Computed values

When the gas-phase reaction MoO<sub>2</sub>(acac)2 + HCHO ⟶ Mo(HCOO)(acac)2(OH), an addition (acac: acetylacetonate) is calculated with ωB97X-D3(BJ), the triplet-path TS entropy, step 1 of 2, at 298 K and 1 bar with respect to infinitely separated reactants is -156.1 J/(mol K) and the change in zero-point energy from the separated reactants to the transition state of step 1 in the 2-step triplet path is 0.5 kJ/mol.
We ran ωB97X-D3(BJ) on the homogeneous gas reaction in which RhCl(CO)<sub>2</sub> and SiF<sub>4</sub> swap ligands to yield RhF(CO)<sub>2</sub> and SiClF<sub>3</sub> and found that its molar entropy of the transition structure for elementary step 1 of 2 on the singlet PES relative to the separated reactants (298 K, 1 bar) is -178.4 J/(mol K) and its vibrational zero-point term in H(TS) − H(separated reactants) for elementary step 1 of 2 along the singlet route is 3.7 kJ/mol.
When the gas-phase ligand exchange Ir(EtCp)(CO)2 + Al(CH3)3 → Ir(CH3)(CO)2 + Al(EtCp)(CH3)2 is calculated with ωB97X-D3(BJ), the molar entropy of the transition structure for elementary step 1 of 2 on the singlet PES relative to the separated reactants (298 K, 1 bar) is -203.1 J/(mol K) and the vibrational zero-point term in H(TS) − H(separated reactants) for elementary step 1 of 2 along the singlet route is 4.0 kJ/mol.
We ran ωB97X-D3(BJ) on the homogeneous gas reaction in which SiH<sub>2</sub>I<sub>2</sub> and TiCl<sub>4</sub> swap ligands to yield SiHClI<sub>2</sub> and TiHCl<sub>3</sub> and found that its relative entropy of the transition state with respect to the separated reactants at 298 K and 1 bar, singlet pathway is -167.4 J/(mol K) and its zero-point part of the transition-state enthalpy, singlet route, relative to infinitely separated reactants is 4.0 kJ/mol.
We ran ωB97X-D3(BJ) on the gas-phase reaction CoCp2 + Si(OCH3)(OSiH3)3 → Co(CH3O)Cp + Si(OSiH3)3(cyclo[CHCHCHCHCH]) (second reactant: a molecular model of a methoxy group; surface modeled: silica) (remark: another of the model's groups binds in the highest saddle, which may lie too low; spin-contaminated) and found that its transition-state entropy at 298 K and 1 bar (relative to the separated reactants, doublet path, step 1 of 2) is -256.6 J/(mol K) and its zero-point contribution to the transition-state enthalpy (relative to the separated reactants, doublet path, step 1 of 2) is 10.9 kJ/mol.